Simulation summary

formula	case	method	remark	result
α-Ti	substitutional Ni impurity	RPBE	the same calculation in PBEsol missed its lab check	minimum principal component of the elastic dipole tensor (positive = expansive) -5.9 eV; median of the three elastic dipole tensor eigenvalues (positive when the crystal tends to expand) -5.1 eV; largest principal value of the elastic dipole tensor (positive for lattice expansion) -5.1 eV
MgCl2(10-14)	reaction Mg* + 2 Cl* + en(g) → Mg vacancy + MgCl2(en)(g) (en = ethylenediamine) at a top Mg atom (originally bonded to 5 Cl), 1.56 nm² cell	ωB97M-V//r2SCAN+rVV10	not checked against measurements	overall reaction energy per removed atom 1.13 eV
amorphous multicomponent oxide with In, Ga and Zn cations in a mole ratio of 3:1:2	In atom (bonded to 6 O; 2.53 Å from the defect) at an O vacancy holding two H (charge +2; as one H on metal and a hydroxyl; the missing O was bonded to 2 In and 1 Ga; nearest metals Ga at 1.8 Å, In at 2.2 Å, In at 2.4 Å, Ga at 3.4 Å and Zn at 3.5 Å)	DFT-r2SCAN	not checked against measurements; a learned potential made the glass; without the cell's charged background, about 0.2 eV higher per unit of positive charge; with the core hole its sign may differ	initial-state ΔBE(In 1s) vs. the In mean in the defect-free film -0.19 eV; In 1s BE shift (initial state only, same atom, defective minus pristine) 0.18 eV
pyridine adsorbed on bare β-Si3N4(0001)	adsorbed as the whole molecule, 0.67 per square nanometre	rev-vdW-DF2//r2SCAN+rVV10	not checked against measurements; the surface is metastable, as it has a lower form	ΔE_ads (negative means binding) -4.51 eV
Ir(111)-(2×2)-O (θ = 1/4, fcc sites)	surface Ir atom (bonded to H and 9 Ir, and to B of the adsorbate; 1.1 Å below the adsorbate-free surface's top heavy atom) beside reacted B2H6 (split into B2H4 (on Ir and O) and 2 × H (on Ir)), surface coverage 0.98 nm⁻²	r2SCAN+rVV10	other products may be lower	bonded Ir–H distance 1.74 angstrom; minimum bond distance r_min(Ir–Ir) 2.69 angstrom; largest bonded Ir–Ir distance 2.83 angstrom; surface–adsorbate Ir–B bond length 2.17 angstrom
InGaZnO₄ with an amorphous structure	O atom (bonded to 1 Ga and 2 Zn; to 1 Ga and 3 Zn without the defect; 2.64 Å from the defect) at an O vacancy holding one H (charge +1; as H on metal; the missing O was bonded to 1 In, 1 Ga and 1 Zn; nearest metals Ga at 1.8 Å, Zn at 2.1 Å, In at 2.4 Å, Zn at 3.0 Å and Ga at 3.5 Å)	HSE06 on r2SCAN geometries	such values missed their lab check; a learned potential made the glass; includes a lasting rearrangement of the glass	¹⁷O QCC (C_Q) 3.96 MHz
amorphous In-Zn oxide (In:Zn = 2:1)	Zn atom (bonded to 4 O; 3.79 Å from the defect) at an O vacancy (charge +2; the missing O was bonded to 4 In; nearest metals In at 2.0 Å, In at 2.1 Å, In at 2.3 Å, In at 2.6 Å and In at 3.4 Å)	HSE06 on r2SCAN geometries	such values missed their lab check; a learned potential made the glass	⁶⁷Zn quadrupolar coupling constant C_Q 23.5 MHz
α-phase Al₂O₃(0001) surface after hydroxylation, with an areal density of bridging OH of 15.3 nm⁻²	reaction O-H* + MgCp2 → O-Mg(C5H5)* + CpH (first ligand exchange), slab model with a 1.37 nm² lateral cell	transition-state theory on rev-vdW-DF2//r2SCAN+rVV10	r2SCAN+rVV10 missed its lab check on barriers; a higher saddle may lie on the way	base-10 logarithm of the rate constant (s⁻¹) at 100 °C, with the adsorbed state as the initial state 0.9; base-10 logarithm of the rate constant (s⁻¹) at 200 °C, with the adsorbed state as the initial state 3.4; base-10 logarithm of the rate constant (s⁻¹) at 300 °C, with the adsorbed state as the initial state 5.0; base-10 logarithm of the rate constant (s⁻¹) at 400 °C, with the adsorbed state as the initial state 6.1